First-principles data

1. Y2ScInN4 in Cm: GGA-PBE a 11.15 Å, cell length b 3.379 Å, c-axis length 5.839 Å, theoretical density 6.021 g/cc, mean nearest-neighbor separation 2.320 Å, average nearest-neighbor distance around In (CN = 6) 2.426 Å
2. C, sheet: GGA-PBEsol electron work function 4.33 eV
3. LiAgTa2O6 in R3, V_{Ta}^{0} (site 2 of 2), 40-atom cell, from the pure elements: revPBE (remark: doubtful: it includes the strain energy of another functional's geometry) defect formation enthalpy ΔHf 13.56 eV
4. α-zirconium monosilicide in Pnma: GGA-PBEsol density of states N(E) averaged over approximately EF ± 0.2 eV 0.257 states/eV per atom